DFT results

When selenium replacing tellurium in Ag2Pd5Te (I4mm) (1 in 4) is calculated with r²SCAN, the density of states within about 0.4 eV of the Fermi level is 0.429 states/eV per atom.
We ran PBEsol on a neutral nitrogen-site vacancy (next to 3 Nb and 3 Zr) in Nb2TiZrN4 (P3m1) (32-atom cell) and found that its density of states within about 0.4 eV of the Fermi level is 0.367 states/eV per atom.
We ran r²SCAN+rVV10 on arsenic replacing cobalt in fct PtCo (1 in 16) (remark: doubtful: the cells may be in different spin or electronic states, so their differences needn't come from the stated change) and found that its density of states within about 0.4 eV of the Fermi level is 0.737 states/eV per atom and its spin polarisation near the Fermi level is -61.08 %.
We ran r²SCAN on lithium replacing manganese in Co3Fe4Mn (R-3m) (1 in 4) and found that its density of states within about 0.4 eV of the Fermi level is 0.462 states/eV per atom, its spin polarisation near the Fermi level is -34.57 %, its net spin moment of the cell is 73.39 μB and its largest spin moment on one atom is 3.254 μB.
We ran r²SCAN on Mg substituting for Zr in ZrS (P4/nmm) (12.5% Mg) and found that its density of states within about 0.4 eV of the Fermi level is 0.499 states/eV per atom.
We ran PBEsol on sodium replacing zirconium (next to 12 Al and 4 Zr) in Al8Zr3Y (R3m) (1 in 12) and found that its density of states within about 0.4 eV of the Fermi level is 0.427 states/eV per atom.
When YbNiAl (P31m) is calculated with PBEsol (remark: doubtful), the density of states within about 0.4 eV of the Fermi level is 0.568 states/eV per atom.
We ran HSE06 on Co3CeB2 (P6/mmm) and found that its density of states within about 0.4 eV of the Fermi level is 0.353 states/eV per atom.
We ran r²SCAN on IrMg2Si2 (P4/mbm) and found that its density of states within about 0.4 eV of the Fermi level is 0.163 states/eV per atom.
We ran LAK on a neutral selenium-site vacancy (next to 1 Ta and 2 W) in W2TaS4Se2 (Cm) (27-atom cell) and found that its density of states within about 0.4 eV of the Fermi level is 0.374 states/eV per atom.
We ran PBEsol on ZnRu2YLa (Cm) and found that its density of states within about 0.4 eV of the Fermi level is 0.796 states/eV per atom.
When strontium replacing calcium in PtRh3Ca2 (R-3m) (1 in 8) is calculated with optB88-vdW, the density of states within about 0.4 eV of the Fermi level is 0.852 states/eV per atom.
We ran TM on Al3GaHf2 (R-3m) and found that its density of states within about 0.4 eV of the Fermi level is 0.363 states/eV per atom.
We ran vdW-DF3-opt2 on a neutral palladium-site vacancy (site 2 of 2) in In6Pd6Ca (C2/m) (26-atom cell) and found that its density of states within about 0.4 eV of the Fermi level is 0.487 states/eV per atom.
We ran r²SCAN on strontium replacing barium in Ca5Ba4 (I4/mmm) (1 in 12) and found that its density of states within about 0.4 eV of the Fermi level is 1.429 states/eV per atom.
When a neutral xenon interstitial defect in Al3Pd5 (P6_3/mcm) (32-atom cell) is calculated with PBEsol, the density of states within about 0.4 eV of the Fermi level is 0.295 states/eV per atom.
We ran HSE06 on Cd substituting for Al (site 1 of 2) in AgCu15Al4 (P4/mmm) (25% Cd) and found that its density of states within about 0.4 eV of the Fermi level is 0.258 states/eV per atom.
When phosphorus replacing selenium in PtTaSe2Te2 (P-3m1) (1 in 8) is calculated with r²SCAN, the density of states within about 0.4 eV of the Fermi level is 0.362 states/eV per atom.
When AgAu5Pd2 (Pbam) is calculated with BLYP, the density of states within about 0.4 eV of the Fermi level is 0.320 states/eV per atom.
We ran PBEsol on NiPdGe (P4/nmm) and found that its density of states within about 0.4 eV of the Fermi level is 0.224 states/eV per atom.
When neutral magnesium on the zinc site (3-fold site) in Zn3ScMg (P2_1/m) (40-atom cell) is calculated with HSE12, the density of states within about 0.4 eV of the Fermi level is 0.344 states/eV per atom.
When aluminum replacing silicon in IrHf2Si2 (C2/m) (1 in 12) is calculated with r²SCAN, the density of states within about 0.4 eV of the Fermi level is 0.319 states/eV per atom.
When silicon replacing arsenic (site 1 of 2) in Ca8As5Se (I-4) (1 in 10) is calculated with r²SCAN+SOC, the density of states within about 0.4 eV of the Fermi level is 0.367 states/eV per atom.
We ran PBEsol on zirconium replacing lanthanum in InLa2Ge2 (P4/mbm) (25% Zr) and found that its density of states within about 0.4 eV of the Fermi level is 0.446 states/eV per atom.
We ran TM on Pb substituting for Ti (site 3 of 3) in Hf2Ti5N7 (R-3m) (6.67% Pb) and found that its density of states within about 0.4 eV of the Fermi level is 0.382 states/eV per atom.
We ran r²SCAN on TaV2W2Si10 (I4/mmm) and found that its density of states within about 0.4 eV of the Fermi level is 0.266 states/eV per atom.
When a neutral nitrogen interstitial defect in AuPtBaAs2 (P4/nmm) (30-atom cell) is calculated with HSE12s, the density of states within about 0.4 eV of the Fermi level is 0.287 states/eV per atom.
We ran r²SCAN on a neutral tantalum-site vacancy (site 1 of 3) in NbTa3C (P-1) (30-atom cell) and found that its density of states within about 0.4 eV of the Fermi level is 0.640 states/eV per atom.
When neutral copper on the silicon site in CuTiGeSi (P4/nmm) (32-atom cell) is calculated with LDA, the density of states within about 0.4 eV of the Fermi level is 0.485 states/eV per atom.
We ran HSE06 on Ta4CoSi (P4/mcc) and found that its density of states within about 0.4 eV of the Fermi level is 0.517 states/eV per atom.
We ran r²SCAN on ruthenium replacing cobalt in Sn2Co (I4/mcm) (1 in 8) and found that its density of states within about 0.4 eV of the Fermi level is 0.516 states/eV per atom.
When tungsten replacing niobium in MoNb2Ti (Fm-3m) (1 in 32) is calculated with HSE06, the density of states within about 0.4 eV of the Fermi level is 1.177 states/eV per atom.